First-principles data

| compound | case | functional | remark | result |
|---|---|---|---|---|
| second transition state in the aqueous oxidation of the Si-Si bond of Si(SiH3)2F-SiH3 (a cluster model of silicon) by H2O2 | 3 further explicit waters, etchant at 1 mol/L, multistep oxidation; at this point: Si-O forms, Si-Si breaks, O-O breaks and H transfer | ωB97M-V/SMD//B3LYP-D4 | - | Si(central)–Si(leaving) Wiberg index 0.73; intrinsic atomic orbital partial charge on the central silicon atom 0.74 e; partial charge on the leaving silicon from intrinsic atomic orbital analysis 0.27 e |
| first transition state in the aqueous cleavage of the Si-Si bond of Si(SiH3)(OH)F-SiH3 (a cluster model of silicon) by HF2⁻ | 3 further explicit waters, etchant at 1 mol/L, associative path; at this point: Si-F forms and H transfer | ωB97M-V/SMD//B3LYP-D4 | - | Si(central)–Si(leaving) Wiberg index 0.93; intrinsic atomic orbital partial charge on the central silicon atom 1.14 e; partial charge on the leaving silicon from intrinsic atomic orbital analysis 0.32 e; WBI(Si–F, forming) 0.17 |
| the second transition state in the aqueous oxidation of the Si-Si bond of SiH2-SiH2 in the ring SiH2(SiH2)3 (a cluster model of amorphous silicon) by HO2⁻ | 3 further explicit waters, etchant at 1 mol/L, multistep oxidation; at this point: Si-Si breaks | ωB97M-V/SMD//B3LYP-D4 | - | Si(central)–Si(leaving) Wiberg index 0.27; intrinsic atomic orbital partial charge on the central silicon atom -0.29 e; partial charge on the leaving silicon from intrinsic atomic orbital analysis 0.70 e |
| aqueous-phase Si(SiH3)2F-SiH3 | reactant, before attack at the bond written as a dash | ωB97M-V/SMD//B3LYP-D4 | - | Si(central)–Si(leaving) Wiberg index 0.97; intrinsic atomic orbital partial charge on the central silicon atom 0.55 e; partial charge on the leaving silicon from intrinsic atomic orbital analysis 0.38 e; highest occupied orbital eigenvalue εH -9.659 eV; LUMO energy (may be a diffuse state) 0.557 eV |
| first transition state in the aqueous cleavage of the Si-Si bond of SiHF-Si on an edge of a ten-atom cage cut from silicon and capped with H, as on a (100) face (a cluster model of silicon) by HF | 3 further explicit waters, etchant at 1 mol/L, associative path; at this point: Si-F forms and H transfer | ωB97M-V/SMD//B3LYP-D4 | - | Si(central)–Si(leaving) Wiberg index 0.96; intrinsic atomic orbital partial charge on the central silicon atom 0.78 e; partial charge on the leaving silicon from intrinsic atomic orbital analysis 0.01 e; WBI(Si–F, forming) 0.16 |
| intermediate in the aqueous cleavage of the Si-Si bond of Si(SiH3)(OH)2-SiH3 (a cluster model of silicon) by HF with acetic acid | 3 further explicit waters, etchant at 1 mol/L, its parts already together, associative path; at this point: adduct | ωB97M-V/SMD//B3LYP-D4 | - | Si(central)–Si(leaving) Wiberg index 0.92; intrinsic atomic orbital partial charge on the central silicon atom 1.12 e; partial charge on the leaving silicon from intrinsic atomic orbital analysis 0.32 e; bond order (Wiberg) of the new Si–F linkage 0.38 |
| the first intermediate in the aqueous cleavage of the Si-Si bond of SiH2(OH)-Si(SiH3)3 (a cluster model of silicon) by F⁻ | 3 further explicit waters, etchant at 1 mol/L, associative path; at this point: adduct | ωB97M-V/SMD//B3LYP-D4 | - | Si(central)–Si(leaving) Wiberg index 0.89; intrinsic atomic orbital partial charge on the central silicon atom 0.97 e; partial charge on the leaving silicon from intrinsic atomic orbital analysis -0.24 e; bond order (Wiberg) of the new Si–F linkage 0.35 |
| first transition state in the aqueous cleavage of the Si-Si bond of SiH3-SiH3 (a cluster model of silicon) by water | 3 further explicit waters, in pure water, direct path with no adduct; at this point: Si-O forms, Si-Si breaks and 2 H transfers | ωB97M-V/SMD//B3LYP-D4 | - | Si(central)–Si(leaving) Wiberg index 0.41; intrinsic atomic orbital partial charge on the central silicon atom 0.85 e; partial charge on the leaving silicon from intrinsic atomic orbital analysis -0.13 e; WBI(Si–O, forming) 0.56 |
| second transition state in the aqueous cleavage of the Si-Si bond of Si(SiH3)(CH3)(OH)-SiH3 (a cluster model of silicon with carbon) by OH⁻ | 3 further explicit waters, etchant at 1 mol/L, associative path; at this point: Si-Si breaks | ωB97M-V/SMD//B3LYP-D4 | - | Si(central)–Si(leaving) Wiberg index 0.53; intrinsic atomic orbital partial charge on the central silicon atom 1.23 e; partial charge on the leaving silicon from intrinsic atomic orbital analysis 0.02 e |
| second transition state in the aqueous cleavage of the Si-Si bond of SiH2(OH)-SiH2CH3 (a cluster model of carbon-doped silicon) by F⁻ | 3 further explicit waters, etchant at 1 mol/L, associative path; at this point: Si-Si breaks | ωB97M-V/SMD//B3LYP-D4 | - | Si(central)–Si(leaving) Wiberg index 0.22; intrinsic atomic orbital partial charge on the central silicon atom 1.37 e; partial charge on the leaving silicon from intrinsic atomic orbital analysis 0.03 e |
| second transition state in the aqueous oxidation of the Si-Si bond of Si(OH)F2-SiH3 (a cluster model of silicon) by H2O2 | 3 further explicit waters, etchant at 1 mol/L, multistep oxidation; at this point: Si-O forms, Si-Si breaks, O-O breaks and H transfer | ωB97M-V/SMD//B3LYP-D4 | - | Si(central)–Si(leaving) Wiberg index 0.67; intrinsic atomic orbital partial charge on the central silicon atom 1.70 e; partial charge on the leaving silicon from intrinsic atomic orbital analysis 0.28 e |
| the second transition state in the aqueous cleavage of the Si-Si bond of SiH2(OH)-SiH2BH3⁻ (a cluster model of boron-doped silicon) by HF2⁻ | 3 further explicit waters, etchant at 1 mol/L, associative path; at this point: Si-Si breaks and 2 H transfers | ωB97M-V/SMD//B3LYP-D4 | continuum solvation is poor at so high a charge | Si(central)–Si(leaving) Wiberg index 0.39; intrinsic atomic orbital partial charge on the central silicon atom 1.27 e; partial charge on the leaving silicon from intrinsic atomic orbital analysis -0.04 e |